Computed values

r2SCAN+rVV10 predicts that a-Si0.92Ca0.08O1.213N0.472 (remark: a learned potential made the glass; this method failed its lab check; its conductivities tend to be low) has a Allen-Feldman thermal conductivity (600 K) of 1.17 W/(m K).
r2SCAN+rVV10 gives a-Si0.76Al0.24O1.462N0.279 (remark: a learned potential made the glass; this method failed its lab check; its conductivities tend to be low) a Allen-Feldman thermal conductivity (600 K) of 1.26 W/(m K).
r2SCAN+rVV10 gives a-Ge25As31Se44 (at.%) (remark: a learned potential made the glass; this method failed its lab check; its conductivities tend to be low) a Allen-Feldman thermal conductivity (100 K) of 0.142 W/(m K), a Allen-Feldman thermal conductivity (150 K) of 0.152 W/(m K), a Allen-Feldman thermal conductivity (200 K) of 0.157 W/(m K), a Allen-Feldman thermal conductivity (250 K) of 0.159 W/(m K), a Allen-Feldman thermal conductivity (400 K) of 0.161 W/(m K) and a Allen-Feldman thermal conductivity (500 K) of 0.162 W/(m K).
r2SCAN+rVV10 predicts that amorphous Al54Ba25Si16B5 oxide (remark: a learned potential made the glass; this method failed its lab check; its conductivities tend to be low) has a Allen-Feldman thermal conductivity (600 K) of 0.811 W/(m K).
r2SCAN+rVV10 gives a-(Nb2O5)0.439(SiO2)0.374(ZrO2)0.187 (remark: a learned potential made the glass; the cells have voids; this method failed its lab check; its conductivities tend to be low) a Allen-Feldman thermal conductivity (600 K) of 0.869 W/(m K).
r2SCAN+rVV10 gives amorphous Ge50Sb10Sn10Te30 (remark: a learned potential made the glass; this method failed its lab check; its conductivities tend to be low) a Allen-Feldman thermal conductivity (600 K) of 0.199 W/(m K).
r2SCAN+rVV10 gives a-Si0.67Al0.33O0.485N0.9 (remark: a learned potential made the glass; this method failed its lab check; its conductivities tend to be low) a Allen-Feldman thermal conductivity (100 K) of 0.504 W/(m K), a Allen-Feldman thermal conductivity (150 K) of 0.808 W/(m K), a Allen-Feldman thermal conductivity (200 K) of 1.04 W/(m K), a Allen-Feldman thermal conductivity (250 K) of 1.22 W/(m K), a Allen-Feldman thermal conductivity (400 K) of 1.52 W/(m K) and a Allen-Feldman thermal conductivity (500 K) of 1.63 W/(m K).
r2SCAN+rVV10 predicts that a-SiO0.8N0.8 (remark: a learned potential made the glass; this method failed its lab check; its conductivities tend to be low) has a Allen-Feldman thermal conductivity (600 K) of 1.43 W/(m K).
r2SCAN+rVV10 gives a-(ZnO)0.444(SnO2)0.386(In2O3)0.17 (remark: a learned potential made the glass; this method failed its lab check; its conductivities tend to be low) a Allen-Feldman thermal conductivity (100 K) of 0.453 W/(m K), a Allen-Feldman thermal conductivity (150 K) of 0.593 W/(m K), a Allen-Feldman thermal conductivity (200 K) of 0.690 W/(m K), a Allen-Feldman thermal conductivity (250 K) of 0.757 W/(m K), a Allen-Feldman thermal conductivity (400 K) of 0.858 W/(m K) and a Allen-Feldman thermal conductivity (500 K) of 0.887 W/(m K).
r2SCAN+rVV10 predicts that a-Ge24Si36Te40 (at.%) (remark: a learned potential made the glass; this method failed its lab check; its conductivities tend to be low) has a Allen-Feldman thermal conductivity (100 K) of 0.142 W/(m K), a Allen-Feldman thermal conductivity (150 K) of 0.153 W/(m K), a Allen-Feldman thermal conductivity (200 K) of 0.159 W/(m K), a Allen-Feldman thermal conductivity (250 K) of 0.161 W/(m K), a Allen-Feldman thermal conductivity (400 K) of 0.165 W/(m K) and a Allen-Feldman thermal conductivity (500 K) of 0.166 W/(m K).
r2SCAN+rVV10 predicts that 67.4HfO$_{2}$–13.4La$_{2}$O$_{3}$–16.3SiO$_{2}$–2.9Al$_{2}$O$_{3}$ glass (mol%) (remark: a learned potential made the glass; this method failed its lab check; its conductivities tend to be low) has a Allen-Feldman thermal conductivity (100 K) of 0.374 W/(m K), a Allen-Feldman thermal conductivity (150 K) of 0.503 W/(m K), a Allen-Feldman thermal conductivity (200 K) of 0.599 W/(m K), a Allen-Feldman thermal conductivity (250 K) of 0.667 W/(m K), a Allen-Feldman thermal conductivity (400 K) of 0.777 W/(m K) and a Allen-Feldman thermal conductivity (500 K) of 0.811 W/(m K).
r2SCAN+rVV10 predicts that a-Ge35As5Se60 (at.%) (remark: a learned potential made the glass; this method failed its lab check; its conductivities tend to be low) has a Allen-Feldman thermal conductivity (600 K) of 0.166 W/(m K).
r2SCAN+rVV10 gives a-Zr0.9La0.1O0.995N0.636 (remark: a learned potential made the glass; this method failed its lab check; its conductivities tend to be low) a Allen-Feldman thermal conductivity (600 K) of 1.08 W/(m K).
r2SCAN+rVV10 predicts that a-Hf0.53Zr0.26Al0.13Ba0.08O1.172N0.456 (remark: a learned potential made the glass; this method failed its lab check; its conductivities tend to be low) has a Allen-Feldman thermal conductivity (100 K) of 0.377 W/(m K), a Allen-Feldman thermal conductivity (150 K) of 0.518 W/(m K), a Allen-Feldman thermal conductivity (200 K) of 0.626 W/(m K), a Allen-Feldman thermal conductivity (250 K) of 0.705 W/(m K), a Allen-Feldman thermal conductivity (400 K) of 0.835 W/(m K) and a Allen-Feldman thermal conductivity (500 K) of 0.876 W/(m K).
r2SCAN+rVV10 predicts that a-Ge36S64 (at.%) (remark: a learned potential made the glass; this method failed its lab check; its conductivities tend to be low) has a Allen-Feldman thermal conductivity (100 K) of 0.184 W/(m K), a Allen-Feldman thermal conductivity (150 K) of 0.210 W/(m K), a Allen-Feldman thermal conductivity (200 K) of 0.224 W/(m K), a Allen-Feldman thermal conductivity (250 K) of 0.233 W/(m K), a Allen-Feldman thermal conductivity (400 K) of 0.244 W/(m K) and a Allen-Feldman thermal conductivity (500 K) of 0.247 W/(m K).
r2SCAN+rVV10 predicts that amorphous Sb60As5Se35 (remark: a learned potential made the glass; this method failed its lab check; its conductivities tend to be low) has a Allen-Feldman thermal conductivity (600 K) of 0.180 W/(m K).